Calculated properties

Crystal  Space group  System  Functional  Remark  Computed band gap [eV]  observed
Ru2AgCu3  Amm2, #38  uniaxial strain ∥ [001]: +3%  HISS  -  0.00  -
W3PtS6Se2  P3m1, #156  -  hybrid DFT (HSE06)  -  0.00  -
C6F15P  R-3, #148  at 1.5 GPa  r²SCANh  -  6.04  -
Nb2AlW12  I4/m, #87  -  TASK  -  0.00  -
Li4Si2S5O  Cm, #8  -  RS-DDH+SOC  -  3.07  -
SrCuMnGe2  I-4m2, #119  uniaxial strain ∥ [001]: +2%  PBEsol+DMFT  -  0.00  -
Mg3Hg2Se5  I-4m2  +1.5% biaxial strain in the (001) plane  MS1  -  0.88  -
Sb2S3  R-3c, #167  at 1.5 GPa  DFT (r2SCAN)  -  0.95  Sb2S3 (orthorhombic, Pnma) at ambient pressure: band gap 1.7 eV (300 K)
Cu4Sb4Se3STe4  Pm, #6  -3% biaxial strain parallel to (001)  TASK  -  0.84  -
BiN2F5  Immm, #71  -  DFT (r2SCAN)  -  3.17  -
C2H3AgClN  P21/m, #11  -  HSE06+D3  -  4.57  -
NbWTi2Te8  Pmm2, #25  -  rev-vdW-DF2  -  0.00  -
Ca3RuO6  C2/m, #12  in the unit cell of Ba3RuO6  DFT-PBEsol  -  0.00  -
VC  P-6m2  -  GW (G0W0@PBE)  -  0.00  VC (NaCl type, Fm-3m): band gap 0 eV (a metal, no gap)
In4AlAs5  Cm, #8  -  SG4  doubtful: the gap is so narrow that the bands may be crossed or inverted  0.07  -
rhombohedral LaFeO3  R-3c, #167  uniaxial strain ∥ [11-20]: +2%  PBEsol+DMFT  doubtful: the cells may differ in a second way, such as a distortion that only some of them made, so their differences needn't come from the stated change  2.60  -
CaLaPt2Ni6B2  P6/mmm, #191  +1% biaxial strain parallel to (0001)  WC  -  0.00  -
ZrTaNb  P3m1, #156  -  DFT (r2SCAN)  -  0.00  -
Sc3Tl  Pm-3m, #221  -  vdW-DF-cx  -  0.00  -
Co2AuSn  P4/mmm, #123  +1% biaxial strain parallel to (100)  LDA (VWN)  -  0.00  -
Mo4CrMn3  P4/mmm  +2% biaxial strain in the (001) plane  DFT-PBEsol  -  0.00  -
C5H5FIN  P21/m, #11  at 3 GPa  HSE06+D3  -  2.87  -
Pt2CuSi  Fmmm  -  DFT (r2SCAN)  -  0.00  -
TiMoIrSi3  Amm2, #38  -  OFR2  -  0.00  -